Simulation summary

Cu3AgO2 [R-3m] was studied in WC, where its CBM effective mass equals 1.03 m₀. Within PBE, BaSrZrTiO6 [No. 216] is found to have a CBM effective mass of 0.63 m₀. Within PBE+D3, Cd2Mg3Zn5Te10 [Pm] is found to have a CBM effective mass of 0.11 m₀. Within revPBE, K4Br3Cl [No. 229] is found to have a CBM effective mass of 0.36 m₀. Pb3SSeTe [No. 156] was studied in PBE, where its CBM effective mass equals 0.14 m₀. Within rev-vdW-DF2, SnGePCl [No. 31] is found to have a CBM effective mass of 0.45 m₀. Within PBE, ZnSiO3 [R32] is found to have a CBM effective mass of 0.30 m₀. Within r2SCAN, Sn2GeW3O15 [No. 8] is found to have a CBM effective mass of 1.66 m₀. Within PBE+D3(BJ), BaSr2Sn3O9 [No. 164] is found to have a CBM effective mass of 0.13 m₀. AlInGa2S6 [No. 146] was studied in PW91, where its CBM effective mass equals 0.09 m₀. titanium tetrachloride (TiCl4) [No. 15] was studied in LDA, where its CBM effective mass equals 3.45 m₀. Cd4SeS2Te [No. 6] was studied in mBJ, where its CBM effective mass equals 0.20 m₀. Rb2CdI4 [No. 139] was studied in PBE, where its CBM effective mass equals 0.45 m₀. Cs3KP2O6F2 [No. 31] was studied in r2SCAN, where its CBM effective mass equals 0.46 m₀. Within LDA, In3AlGaP5 [Cm] is found to have a CBM effective mass of 0.09 m₀. Sb2SSeTe [No. 160] was studied in r²SCAN+D4, where its CBM effective mass equals 0.60 m₀. Within optB88-vdW, NaLi2Bi3S6 [No. 12] is found to have a CBM effective mass of 0.26 m₀. Within PBEsol, YSc4AlInN7 [No. 8] is found to have a CBM effective mass of 0.36 m₀. Within PBE, Tl9Sb2AsS9 [No. 156] is found to have a CBM effective mass of 0.56 m₀. Ti2N2O [No. 36] was studied in AM05, where its CBM effective mass equals 0.94 m₀. Within PBEsol, Al2CS [No. 160] is found to have a CBM effective mass of 0.32 m₀. A sheet of SnPtS2Se2 [C2/m] (1 layer) was studied in r²SCAN+rVV10+SOC, where its CBM effective mass equals 0.53 m₀. Within r²SCAN+D3(BJ), a sheet of rhombohedral bismuth selenide (layer count 3) is found to have a CBM effective mass of 0.12 m₀. WMoTe4 [C2/m] was studied in rev-vdW-DF2 (remark: doubtful), where its CBM effective mass equals 0.47 m₀. Within LDA, a sheet of cadmium chloride (CdCl2) [No. 166] (layer count 4) is found to have a CBM effective mass of 0.36 m₀. Within PBE+D3, a sheet of BiSbTe3 [No. 10] (layer count 2) is found to have a CBM effective mass of 0.09 m₀. Within LDA, a sheet of WMoS3Se [No. 8] (layer count 2) is found to have a CBM effective mass of 0.40 m₀. HfGeSi4N8 [No. 6] was studied in PBE, where its CBM effective mass equals 0.63 m₀. MoSeTe [No. 186] was studied in LDA, where its CBM effective mass equals 0.51 m₀. Within PBE+D3(BJ), a sheet of InGaS2 [P-3m1] (3 layers) is found to have a CBM effective mass of 0.20 m₀. Within r²SCAN+D3(BJ), a sheet of δ-gallium selenide (layer count 3) (remark: doubtful) is found to have a CBM effective mass of 0.15 m₀. Within LDA, beta-GaS [P63/mmc] is found to have a CBM effective mass of 0.61 m₀.